RbCsY₂Se₄ (space group P6̄m2) by r²SCAN => hole conductivity effective mass (directional harmonic mean) 0.644 m_0
Li₂AlGaI₈ (space group C2) by PBEsol+D3(BJ) (remark: doubtful) => hole conductivity effective mass (directional harmonic mean) 1.486 m_0
CaBiSbTiO₆ (space group R3) by PBEsol+U => hole conductivity effective mass (directional harmonic mean) 3.020 m_0
Na₄BaSb₂ (space group R3̄m) by r²SCAN => hole conductivity effective mass (directional harmonic mean) 0.566 m_0
Ba₃Zn₃AsP₂H₃ (space group R3) by BLYP => hole conductivity effective mass (directional harmonic mean) 0.259 m_0
InGa₃Al₂P₆ (space group Pmm2) by GGA-PBEsol => hole conductivity effective mass (directional harmonic mean) 0.376 m_0, polycrystalline shear modulus in the Voigt-Reuss-Hill approximation 46.08 GPa, polycrystalline Young's modulus (Hill) 116.4 GPa, Hill-averaged Poisson ratio 0.263, estimated Vickers hardness (empirical correlation) 6.959 GPa
SnGe₅N₈ (space group Pm) by r²SCAN+D3(BJ)-ATM (remark: doubtful) => hole conductivity effective mass (directional harmonic mean) 5.262 m_0
Sr4SeTe3 (space group Cmmm) by DFT-LDA => hole conductivity effective mass (directional harmonic mean) 0.343 m_0, polycrystalline shear modulus in the Voigt-Reuss-Hill approximation 25.38 GPa, polycrystalline Young's modulus (Hill) 63.29 GPa, Hill-averaged Poisson ratio 0.247, polycrystalline longitudinal elastic wave velocity v_l 3.855 km s⁻¹